[rev-vdW-DF2//r2SCAN+rVV10] rearranged configuration of clean monoclinic HfO2(001) after HCl adsorption at 11.4 molecules/nm², removal of one surface atom as HfCl4(g), surface area of 1.05 nm² per cell (remark: not checked against measurements; a rebuilt layer, which a real surface needn't reach; an upper bound): minimum removal energy over the sites sampled, any ligands coming from the surface = 2.05 eV
[ωB97M-V//PBE0-D3(BJ)] gas-phase reaction W(NEtMe)6 + H2O → W(NEtMe)5(OH) + HNEtMe (remark: not checked against measurements; the barrier from the reactants' complex may be much higher): one-step enthalpic barrier at 298 K, measured from the isolated reactants = 177.3 kJ/mol, ΔG‡ (298 K, 1 bar), one step, relative to separated reactants = 232 kJ/mol, ΔG‡ (500 K, 1 bar), one step, relative to separated reactants = 268 kJ/mol, ΔG‡ (700 K, 1 bar), one step, relative to separated reactants = 304 kJ/mol
[r2SCAN+SOC + Boltzmann transport] purple plague (AuAl2) (remark: the same calculation in r2SCAN missed its lab check): resistivity due to electron-phonon scattering at 295 K = 6.84 μΩ·cm, resistivity due to electron-phonon scattering at 373 K = 8.94 μΩ·cm, resistivity due to electron-phonon scattering at 673 K = 16.6 μΩ·cm
[rev-vdW-DF2] substitutional Al at a top-layer Si site of the Si-terminated NiSi2(111) surface (remark: this method missed its lab check on pure metals): formation energy of substitutional Al on the Si site (referenced to the elemental solids) = -0.32 eV, segregation energy ΔE_seg referenced to a like site 4.6 Å beneath the surface (negative values favour this site) = 0.47 eV
[PBEsol ΔSCF on r2SCAN+rVV10 geometries] non-crystalline InGaZnO4 carrying 6.9 OH per nm² of surface, surface Ga atom (bonded to 4 O; 4.7 Å below the adsorbate-free surface's top heavy atom) beside the adsorbed product of the step O-Mg(C5H5)* + H2O → O-Mg(OH)* + CpH (earlier: MgCp2 binds at O-H and loses Cp as CpH), coverage = 0.86/nm2 (remark: its lab check passed, but had no case like this; one small patch, and a learned potential made the glass; the surface is metastable, as it has a lower form; the product may have lower forms): XPS chemical shift of Ga 2p3/2 from the substrate component = -0.19 eV
[r2SCAN+rVV10] otherwise H-passivated Ge(110) surface, reaction SiH2Cl2(g) → SiHCl2* + H* (dissociative adsorption) at two bonded surface atoms (bare Ge and bare Ge), A = 1.36 nm² per surface cell (remark: this method missed its lab check on barriers): Ea from the adsorbed state = 0.72 eV, transition state energy with respect to the isolated reactants = 0.34 eV, reverse activation energy = 2.08 eV, Ea,overall (largest energy increase from any state to a later one) = 0.72 eV
[r2SCAN] wurtzite GaN [P63mc], interstitial O, charge 0, atom: O with 1 N at 1.46 Å and 2 Ga at 1.81 to 1.95 Å, part of the defect: net Bader charge on O in the ground state = -0.95 e
[ωB97M-V without VV10//ωB97X-D3(BJ)] gaseous TiF3(NH3), name: amminetrifluorotitanium: permanent dipole moment (PDM) = 5.06 D
[ωB97X-D3(BJ)] gaseous HfF4(AsH3)⁺, doublet, in loosely held pieces, cation of: (arsine)tetrafluorohafnium: vibrational zero-point energy = 0.867 eV
[r2SCAN+rVV10] layered hexagonal (held flat) AlN, clamped to the wurtzite phase's (0001) plane at -3% biaxial strain (remark: not checked against measurements): energy difference from the wurtzite film, E − E_film(wurtzite) = 707.7 meV per formula unit
[optB88-vdW//rev-vdW-DF2] step Ni(CH2CHCH2)* + H* ⟶ CH3CHCH2* + Ni* on the mixed Ni/Si-terminated NiSi(111) slab (remark: the same calculation in rev-vdW-DF2 missed its lab check; the saddle is only one stage's, and another may be higher; DFT didn't follow the whole path): reaction barrier referenced to the separately adsorbed reactants = 1.33 eV
[HSE06 on r2SCAN+rVV10 geometries] antipolar orthorhombic (Pbca) HfO2 with La on 6.25% of the cation sites, Y on 6.25% of the cation sites and compensating vacancies on 3.12% of the O sites, stress-free, one quasi-random Hf28La2Y2O62 cell (remark: not checked against measurements): relative energy (polar Pca2_1 phase = 0) = -1.1 meV per formula unit
[r2SCAN with half a core hole] amorphous In-Ga-Zn-O (In:Ga:Zn = 3:1:2), O atom (neighbours Zn at 1.97 Å (which has 4 O), In at 2.10 Å (6 O), In at 2.25 Å (6 O), In at 2.60 Å (6 O)), no defects, quench #3, broadening = 1 eV, energy calibrated to expt. ZnO peak (remark: such values missed their lab check; a learned potential made the glass): E_onset (O K-edge, σ = 0.25 Mb) = 530.96 eV, O K-edge XAS intensity-weighted average energy (IWAE, 528–548 eV) = 538.28 eV, E_peak (O K-edge XAS, peak 1 of 3) = 533.0 eV, energy of the 2nd of 3 peaks in the O K-edge XANES = 537.7 eV, O K-edge XAS peak energy E_peak (3rd of 3) = 545.3 eV
[rev-vdW-DF2//r2SCAN+rVV10] Mo(110) with 8.0 F per nm² on its terrace, etch step *MoOF + *F → MoOF2(g) (the Mo is an adatom, and takes F from the terrace), 1.12 nm² cell (remark: not checked against measurements; other bonds change too): ΔE_rxn before desorption of the products = 0.49 eV
[B3LYP-D4/C-PCM with no outer waters] [SnCl4(OH)2]²⁻(aq), oct., spin mult. 1: r(O–H) for the most positive H = 0.971 Å, vibrational zero-point energy = 77.6 kJ/mol, number of atoms directly bonded to the tin atom = 6
[r2SCAN+rVV10//rev-vdW-DF2] orthorhombic Rh2Si (101) surface [Pnma, orthorhombic], outer planes as cut: Rh/Si/Si/Rh at depths of 0.0/0.2/1.3/1.5 Å, axes: 5.5 × 3.9 × 7.4 Å (remark: not checked against measurements): workfunction = 4.6 eV
[HSE06] an As dangling bond (backed by one Al, one Ga and one In) near the interface of Al2O3 on As-terminated In0.5Ga0.5As(001), 1.0 Å into the In0.5Ga0.5As from interface 2, the lower As-terminated (001) face of In0.5Ga0.5As against Al2O3, total charge +1, reaction: As-H → bare As + H in a nearby bond (remark: one path at one site in one model; the bonds that change differ from those named; an end point may not be fully relaxed; more than one step, with one saddle converged; not checked against measurements): energy of the transition state relative to the neutral passivated site alone and a hole at the valence edge of In0.5Ga0.5As = 1.44 eV
[r2SCAN] amorphous In-Ga-Zn-O (In:Ga:Zn = 2:2:1), In atom (bonded to 5 O; 2.48 Å from the defect) at interstitial H (charge -1; as a hydroxyl; nearest metals In at 2.5 Å, Zn at 2.5 Å, In at 2.9 Å, Zn at 3.0 Å and In at 3.2 Å) (remark: not checked against measurements; a learned potential made the glass; metals trap two of the electrons, and in HSE06 such forms are almost never as stable as charge +1; includes a lasting rearrangement of the glass; without the cell's charged background, about 0.2 eV higher per unit of positive charge; with the core hole its sign may differ): initial-state chemical shift of the In 1s binding energy from its mean in the defect-free film = 0.35 eV, initial-state ΔBE(In 1s) vs. the same atom without the defect = -0.05 eV
[ωB97M-V//ωB97X-D3(BJ)] gas-phase dissociation HfCpMe⁻ → HfMe⁻ + Cp (remark: not checked against measurements): energy change on dissociation at 0 K = 4.73 eV
[harmonic transition-state theory on r2SCAN+rVV10//rev-vdW-DF2] the reaction Rh(CH3)(CO)2* + H* → Rh(CO)2* + CH4* on Al/Rh-terminated RhAl(110) (remark: the same calculation in rev-vdW-DF2 missed its lab check on barriers): base-10 logarithm of the per-site forward rate constant in s⁻¹ at 200 °C and unit coverages = 4.0, base-10 logarithm of the per-site forward rate constant in s⁻¹ at 300 °C and unit coverages = 5.6, base-10 logarithm of the per-site forward rate constant in s⁻¹ at 400 °C and unit coverages = 6.8, log10 of the reverse reaction rate per site in s⁻¹ at unit coverages and 300 °C = -0.6
[LAK on r2SCAN geometries] amorphous In-Ga-Zn oxide (In:Ga:Zn = 1:1:2), O atom (bonded to 3 In and 1 Zn; 3.48 Å from the defect) at interstitial H (charge -1; as H on metal; nearest metals Ga at 1.6 Å, Zn at 1.9 Å, Zn at 2.3 Å, In at 3.0 Å and Zn at 3.2 Å) (remark: such values missed their lab check; a learned potential made the glass; usually not the lowest form at this charge; includes a lasting rearrangement of the glass): C_Q (e²qQ/h) of ¹⁷O = -1.30 MHz
[r2SCAN+rVV10] pseudomorphic iron on gold (110), 3 monolayers (remark: two layers have merged into one denser, buckled layer): electron work function = 4.25 eV, shortest interfacial bond length to substrate Au = 2.67 Å, Bader charge q per atom, first atomic layer = 0.38 e, magnitude of the Hirshfeld spin population N↑ − N↓ per atom in the top layer = 3.12 μ_B, d-band centre of the outermost atomic layer, referenced to the Fermi energy = -1.24 eV
[PBE0-D3(BJ)] gas-phase reaction CH3CH2CCH → CH3CHCCH + H (remark: not checked against measurements): heat of reaction, ΔH, at 298 K = 346.4 kJ/mol, ΔrS(298 K, 1 bar) = 126 J/(mol K)
[HSE06 ΔSCF] Si2N2O/Si(001), mean line of the regular Si atoms inside the amorphous Si2N2O in a stack (remark: one small model of the interface; the frozen core made Si's shifts 12% too large in test molecules; includes this model's interface dipole): Si 2p BE shift (reference: mean Si⁰ peak position inside the Si layer) = 2.82 eV
[scalar-relativistic ωB97M-V] isolated neutral Sr–Ba diatomic system, lowest-lying state found, unrestricted orbitals (remark: unlike r2SCAN's): difference between the numbers of majority- and minority-spin electrons at 3.5 Å = 0.00
[r2SCAN+rVV10 with HSE06 band edges] 2H-molybdenum disulfide, Ce replacing Mo, at the chemical-potential limit giving the lowest formation energy, Δμ(Ce) = -6.04 eV, Δμ(Mo) = -2.77 eV (elemental references) (remark: not checked against measurements): E_form at the VBM (q = -1) = 4.55 eV, E_form at the VBM (q = -2) = 5.34 eV, defect formation enthalpy with the Fermi energy at midgap = 3.81 eV
[LDA] wurtzite AlN with Zn on 6.25% of the cation sites and compensating vacancies on 2.08% of the N sites, stress-free, one quasi-random Al45Zn3N47 cell, single domain (remark: the same calculation in r2SCAN+rVV10 missed its lab check): piezoelectric strain coefficient d33 = 6.8 pm/V, piezoelectric strain coefficient d31 = -2.7 pm/V, piezoelectric strain coefficient d15 = -3.5 pm/V, d33,f piezo coefficient of a clamped thin film (c-axis direction) = 5.02 pm/V
[DD-PBE0 on HSE06 geometries] 4H-SiC [P63mc], interstitial Si, 4H polytype, charge +3, spin 1/2, about C3v symmetry, nucleus: C with 4 Si at 1.89 to 1.91 Å, 2.68 Å from the atom with the most spin, mean of 3 alike (remark: this charge is never the stable one): isotropic ¹³C hyperfine coupling constant = 19.6 MHz, b(¹³C) (where A∥ = a + 2b) = 3.91 MHz, N↑ − N↓ in the atom's Voronoi cell = 0.043 electrons
[harmonic transition-state theory on RPBE//rev-vdW-DF2] O-precovered Rh(111) (9.9 × 10¹⁴ O cm⁻²): O2* → 2 O*, in-plane cell area 1.01 nm² (remark: the layer rearranges into a higher form than its reference, and a lower one may exist; the search may have missed a lower arrangement of the layer; any barrier to entering the layer is left out): log10 of the reactive sticking probability at 300 °C, assuming no blocking by the layer = -13.8
[HSE06] Mg on In's site near the interface of amorphous Al2O3 on amorphous In3GaZn2O8, 2.4 Å into the amorphous In3GaZn2O8 from interface 1 (remark: one site in one model; a metastable level; the glass itself may hold the carrier; includes a wider rearrangement of the stack; this method missed its lab check): defect level (+1/0) above EV of a-In3GaZn2O8 = 1.94 eV
[r2SCAN-D4//ωB97X-D3(BJ)] the gas-phase dissociative electron attachment e⁻ + IrClBr → IrBr + Cl⁻ (remark: not checked against measurements): 0 K thermochemical limit for the reaction = 0.59 eV
[ωB97M-V//r2SCAN+rVV10] SiOCH model surface of methylated a-SiO2 (2.8 Si-CH3/nm², 1.4 OH/nm²), full inhibitor layer of FC6H4NH2 (bound by FC6H4NH2 → C6H5NF* + H*, opening a bond of the surface), surface cell area 1.45 nm², 3.4 molecules nm⁻² (remark: r2SCAN+rVV10 missed its lab check on layers' densities and losses; one patch of a glass that a learned potential made; the slab may have a lower form; this layer may not form): mean reaction energy per molecule = -0.56 eV, reaction energy for reinstating the most weakly bound molecule in the layer = -0.42 eV